Simulation summary

PBEsol+DMFT at 1200 K, paramagnetic gives O3-NaCrO2 [R-3m] (double counting: following, kelvin: 1200) a paramagnet's gap by DMFT of 3.0 eV, a paramagnet's largest lasting local moment along one axis by DMFT of 2.9 μB and a largest instantaneous local moment along one axis by DMFT of 3.06 μB. PBEsol+DMFT at 600 K with a fixed double counting, paramagnetic gives Ti$_{5}$O$_{8}$ [F$\bar{4}$3m, no. 216] (double counting: fixed, kelvin: 600) a paramagnet's gap by DMFT of 0.0 eV, a mass enhancement by DMFT of 1.5, an electronic heat capacity coefficient γ by DMFT, per formula unit of 54.2 mJ/(mol K²), a paramagnet's largest lasting local moment along one axis by DMFT of 0.4 μB and a largest instantaneous local moment along one axis by DMFT of 1.34 μB. PBEsol+DMFT at 600 K, paramagnetic predicts that Li$_{5}$Ni$_{2}$NbO$_{8}$ [P2, no. 3] (double counting: following, kelvin: 600) has a paramagnet's gap by DMFT of 1.2 eV, a paramagnet's largest lasting local moment along one axis by DMFT of 1.8 μB and a largest instantaneous local moment along one axis by DMFT of 1.88 μB. PBEsol+DMFT at 600 K, paramagnetic gives Sr$_{9}$FeO$_{10}$ [Pmmm, no. 47] (double counting: following, kelvin: 600) a paramagnet's gap by DMFT of 1.6 eV, a paramagnet's largest lasting local moment along one axis by DMFT of 3.8 μB and a largest instantaneous local moment along one axis by DMFT of 3.84 μB. PBEsol+DMFT at 600 K with no U on the anions, paramagnetic predicts that SrVHO$_{2}$ [P4/mmm, no. 123] (double counting: following, kelvin: 600) has a paramagnet's gap by DMFT of 0.0 eV, a mass enhancement by DMFT of 3.3, an electronic heat capacity coefficient γ by DMFT, per formula unit of 16.6 mJ/(mol K²), a paramagnet's largest lasting local moment along one axis by DMFT of 1.3 μB and a largest instantaneous local moment along one axis by DMFT of 2.09 μB. PBEsol+DMFT at 600 K with a fixed double counting, paramagnetic predicts that Mn$_{3}$O$_{5}$ [P2/c, no. 13] (double counting: fixed, kelvin: 600) has a paramagnet's gap by DMFT of 0.0 eV, a paramagnet's largest lasting local moment along one axis by DMFT of 3.8 μB and a largest instantaneous local moment along one axis by DMFT of 3.97 μB. PBEsol+DMFT at 600 K with a fixed double counting, paramagnetic predicts that Ir$_{2}$MnAl [P4/mmm, no. 123] (double counting: fixed, kelvin: 600) has a paramagnet's gap by DMFT of 0.0 eV, a paramagnet's largest lasting local moment along one axis by DMFT of 3.8 μB and a largest instantaneous local moment along one axis by DMFT of 3.90 μB. PBEsol+DMFT at 600 K, paramagnetic predicts that CsCo$_{2}$O$_{6}$ [Fd$\bar{3}$m, no. 227] (double counting: following, kelvin: 600) has a paramagnet's gap by DMFT of 0.0 eV, a mass enhancement by DMFT of 1.8, an electronic heat capacity coefficient γ by DMFT, per formula unit of 80.6 mJ/(mol K²), a paramagnet's largest lasting local moment along one axis by DMFT of 1.0 μB and a largest instantaneous local moment along one axis by DMFT of 1.84 μB.